formula, symmetry, case, method, result
Ti2SeS, P-6m2, (1+1) SL, GFN1-xTB (tight binding), density of states within about 0.4 eV of the Fermi level 3.191 states/eV per atom
gamma′-TaCo3, -, -, HSE, density of states within about 0.4 eV of the Fermi level 0.392 states/eV per atom
NbAl, P4/mmm, -, r²SCAN, density of states within about 0.4 eV of the Fermi level 0.504 states/eV per atom; elastic constant C11 319.9 GPa; elastic constant C12 35.56 GPa; elastic constant C13 111.5 GPa; elastic constant C33 216.6 GPa; elastic constant C44 113.5 GPa
LaCePt8, P4/mmm, (1+1) SL, r²SCAN, density of states within about 0.4 eV of the Fermi level 1.317 states/eV per atom
Zr6Si2BC, Amm2, (2+2) SL, r²SCAN, density of states within about 0.4 eV of the Fermi level 0.643 states/eV per atom
Ta8MnFeP2, P422, (1+1) SL, optB86b-vdW, density of states within about 0.4 eV of the Fermi level 0.893 states/eV per atom; spin polarisation near the Fermi level -4.46 %; largest spin moment on one atom 0.600 μB
TiRu2, Cmmm, -, WC, density of states within about 0.4 eV of the Fermi level 1.145 states/eV per atom
Ni3Sb, P6_3/mmc, -, SCAN, density of states within about 0.4 eV of the Fermi level 0.779 states/eV per atom
Nb2Mo2C3, R-3m, 2 + 2 superlattice, r²SCAN+SOC, density of states within about 0.4 eV of the Fermi level 0.440 states/eV per atom
HfCu3, Pm-3m, -, rMS-RPBEl, density of states within about 0.4 eV of the Fermi level 0.949 states/eV per atom
Mn2FeIr2CoAlGa, Pmm2, (1+1) SL, GGA-PBEsol, density of states within about 0.4 eV of the Fermi level 0.672 states/eV per atom; spin polarisation near the Fermi level 81.14 %; largest spin moment on one atom 2.903 μB
PbGe5, P2_1/m, -, DFT-LDA, density of states within about 0.4 eV of the Fermi level 0.120 states/eV per atom
MgCoNiIn, F-43m, -, HISS, density of states within about 0.4 eV of the Fermi level 0.279 states/eV per atom; spin polarisation near the Fermi level -7.35 %; largest spin moment on one atom 1.833 μB
ScTiAu2, Pmm2, (1+1) SL, HSEsol, density of states within about 0.4 eV of the Fermi level 0.442 states/eV per atom; spin polarisation near the Fermi level -8.08 %; highest zone-centre vibration of the computed cell 229.4 cm⁻¹; largest spin moment on one atom 0.827 μB
NbCuNi, Imma, (1+1) SL, GGA-PBEsol, density of states within about 0.4 eV of the Fermi level 1.344 states/eV per atom
WV4Al, F-43m, -, r²SCAN, density of states within about 0.4 eV of the Fermi level 1.180 states/eV per atom